First-principles data

compound	space group	system	method	result
HfTi2C3	P-3m1, No. 164	-	r2SCAN	unit-cell edge length a 3.145 angstrom; cell length c 7.673 angstrom
InGaAl3As5	R3m	-	PBE	unit-cell edge length a 4.116 angstrom; cell length c 50.48 angstrom; mass density 4.305 g/cm3; mean nearest-neighbor separation 2.495 angstrom; minimum nearest-neighbour distance 2.474 angstrom
CdSnAs2	R-3m	Al substituting for Cd, 1 in 7	PBEsol	unit-cell edge length a 3.977 angstrom; cell length c 19.25 angstrom; average of the 6 shortest interatomic distances from the doping site 2.666 angstrom; volume change per atom -1.016 %
monoclinic ZrO2	P21/c	Y substituting for Zr, 1 in 8	PBE	unit-cell edge length a 5.272 angstrom; b-axis lattice constant 5.263 angstrom; cell length c 5.393 angstrom; average of the 7 shortest interatomic distances from the doping site 2.290 angstrom; volume change per atom 2.195 %
In2AlAsSb2	Imm2, No. 44	-4.5% (001) epitaxial strain, {001} in tetragonal indexing	PBE	unit-cell edge length a 4.270 angstrom; b-axis lattice constant 4.308 angstrom; cell length c 19.91 angstrom
Ni5Te8	P-3m1	-	PBE	unit-cell edge length a 7.848 angstrom; cell length c 5.338 angstrom
HfPtSe3Te	P3m1, No. 156	Ti_Hf, substituted fraction x = 1/4	PBE+D3(BJ)	unit-cell edge length a 3.777 angstrom; cell length c 11.25 angstrom; average of the 6 shortest interatomic distances from the doping site 2.619 angstrom; volume change per atom -2.106 %
wolframite-type ScTaO4	P2/c	-	PBE	unit-cell edge length a 4.840 angstrom; b-axis lattice constant 5.757 angstrom; cell length c 5.156 angstrom; mass density 6.704 g/cm3; mean nearest-neighbor separation 1.969 angstrom; β angle of the conventional unit cell 91.38 °
Nb5C2N3	Cm, No. 8	-	r2SCAN	unit-cell edge length a 7.724 angstrom; b-axis lattice constant 8.981 angstrom; cell length c 10.03 angstrom
CrAlO2Cl2	Pmm2, No. 25	-	rev-vdW-DF2	unit-cell edge length a 3.160 angstrom; b-axis lattice constant 3.770 angstrom; cell length c 7.746 angstrom; mass density 3.272 g/cm3; mean nearest-neighbor separation 2.062 angstrom; mean interlayer spacing ⟨d⟩ 7.746 angstrom
AlBN2	R3m	Zn substituting for Al, 1 in 7	r2SCAN	unit-cell edge length a 2.844 angstrom; cell length c 14.14 angstrom; average of the 4 shortest interatomic distances from the doping site 1.916 angstrom; volume change per atom 0.626 %
V2O5	Pnma	Cl substituting for O (site 2 of 4), 1 in 20	PBE	unit-cell edge length a 8.363 angstrom; b-axis lattice constant 6.514 angstrom; cell length c 7.868 angstrom; mean separation between the doped site and its nearest neighbour (NN) 2.218 angstrom; volume change per atom -1.313 %
In2GaAlN4	P3m1, No. 156	Pb_In (site 2 of 4), substituted fraction x = 1/12	PBEsol	unit-cell edge length a 3.334 angstrom; cell length c 22.01 angstrom; average of the 4 shortest interatomic distances from the doping site 2.213 angstrom; volume change per atom 0.975 %
TaNbC2	P-3m1	Mo substituting for Nb, 1 in 8	PBE	unit-cell edge length a 3.703 angstrom; cell length c 8.848 angstrom; average of the 5 shortest interatomic distances from the doping site 2.147 angstrom; volume change per atom -0.519 %
Ruddlesden-Popper Ba2PbO4	I4/mmm, No. 139	F_O (2-fold site), 12.5% F substitution	PBE	unit-cell edge length a 4.401 angstrom; cell length c 13.77 angstrom; mean separation between the doped site and its nearest neighbour (NN) 2.538 angstrom; volume change per atom 3.855 %
ZrTiN2	R-3m, No. 166	-	r2SCAN	unit-cell edge length a 3.132 angstrom; cell length c 15.28 angstrom; mass density 6.413 g/cm3; mean nearest-neighbor separation 2.189 angstrom; minimum nearest-neighbour distance 2.165 angstrom